{"formula": "bare Cu(111) versus amorphous Si₃N₄ with surface densities of 4.3 nm⁻² NH₂ and 4.3 nm⁻² NH", "case": "initial uptake of tetrakis(tert-butoxo)hafnium after the inhibitor pyridine (100 Pa; a full layer wherever it stays), precursor partial pressure 10 Pa", "xc": "transition-state theory on rev-vdW-DF2//r²SCAN+rVV10 (no better than guessing on published processes)", "remark": "this method missed its lab check on sticking probabilities; first steps on ideal surfaces, not a film's selectivity; one patch of a glass that a learned potential made; the limits are for a further step that takes 1 s or no time; the slab has a lower form; this approach missed its lab check on selectivity; uptake on Cu(111) is rough", "lower bound on the base-10 logarithm of the uptake rate on Cu(111) relative to Si₃N₄ at 250 °C": -3.2, "lower bound on the base-10 logarithm of the uptake rate on Cu(111) relative to Si₃N₄ at 350 °C": -4.1, "upper limit of the log10 uptake-rate ratio Cu(111)/Si₃N₄ at 250 °C": -0.3, "upper limit of the log10 uptake-rate ratio Cu(111)/Si₃N₄ at 350 °C": 0.2}